Simulation summary

| Crystal | Symmetry | Theory | Remark | Highest zone-center phonon frequency [cm-1] |
|---|---|---|---|---|
| Ni2PAs | P-6m2, no. 187 | PET-OMat-S (machine-learned potential) | without LO-TO splitting | 301 |
| Cd4HgS5 | I-4m2 | PET-OMAD-S (machine-learned potential) | without LO-TO splitting | 285 |
| L10 NiPd | - | EAM (force field) | without LO-TO splitting | 254 |
| BeGeAs2 | R3m | PET-MAD-S 1.6 (machine-learned potential) | without LO-TO splitting | 525 |
| CrSn2 | P6422 | GGA-PBEsol | without LO-TO splitting | 190 |
| BiNaSSe | R3m, no. 160 | GGA-PBEsol | without LO-TO splitting | 223 |
| SnSi2Ge3 | Pmn2_1, no. 31 | GGA-PBE | without LO-TO splitting | 444 |
| NiCoFe2 | Pmmm, no. 47 | EAM (force field) | without LO-TO splitting | 297 |
| GaCu2BSe4 | I-4, no. 82 | LDA | without LO-TO splitting | 552 |
| Nb2As3P | Cm, no. 8 | GGA-PBEsol | without LO-TO splitting | 348 |
| Pt2GeSi | P2_1/m, no. 11 | PET-OMAD-S (machine-learned potential) | without LO-TO splitting | 380 |
| FeTi2Hf | P4/mmm, no. 123 | PET-OMat-S (machine-learned potential) | without LO-TO splitting | 284 |